DFT results

formula & case & method & remark & lower limit of log10 of the uptake rate on Cu(111) over that on HfO2 (150 °C) & lower limit of log10 of the uptake rate on Cu(111) over that on HfO2 (250 °C) & lower limit of log10 of the uptake rate on Cu(111) over that on HfO2 (350 °C) & upper limit of log10 of the uptake rate on Cu(111) over that on HfO2 (150 °C) & upper limit of log10 of the uptake rate on Cu(111) over that on HfO2 (250 °C) & upper limit of log10 of the uptake rate on Cu(111) over that on HfO2 (350 °C) \\
\hline
bare copper(111) versus amorphous HfO$_2$, OH coverage 6.7 nm⁻² & initial uptake of (cyclopentadienyl)tris(dimethylamido)hafnium after the inhibitor butylphosphonic acid (100 Pa; a full layer wherever it stays), precursor pressure at the surface 10 Pa & transition-state theory on rev-vdW-DF2//r2SCAN+rVV10 (no better than guessing on published processes) & this method missed its lab check on sticking probabilities; first steps on ideal surfaces, not a film's selectivity; one patch of a glass that a learned potential made; the limits are for a further step that takes 1 s or no time; this approach missed its lab check on selectivity; uptake on Cu(111) is rough; uptake on HfO2 is rough & -39.2 & -30.9 & -25.2 & -2.1 & -0.9 & -0.1 \\